First-principles data

NaPt$_2$Se$_3$ (space group P6$_3$mc)
functional: r2SCAN shifted to the HSE06 gap
calculated onset above band gap: 0.12 eV
onset of direct absorption at 10 per μm: 1.94 eV
direct absorption at 589 nm: 30 per μm
efficiency of an ideal solar cell 0.5 μm thick by direct absorption: 25.8 %

Mg$_2$NbPd$_3$Sb$_3$ (space group Cc)
functional: HSE06
calculated least direct gap: 0.73 eV
calculated band gap with spin-orbit coupling: 0.68 eV
calculated least direct gap with spin-orbit coupling: 0.73 eV

Ba$_2$Ag (space group Pnma)
functional: r2SCAN+rVV10
electrons per atom (filled shells, Ba 5p): 6.0
band centre from the Fermi level (filled shells, Ba 5p): -14.57 eV
electrons per atom (filled shells, Ag 4d): 9.9
band centre from the Fermi level (filled shells, Ag 4d): -5.06 eV

Sc$_3$MgGa$_{12}$ (space group P4/mmm)
functional: r2SCAN
permittivity at 633 nm (ε1): -19
permittivity at 633 nm (ε2): 37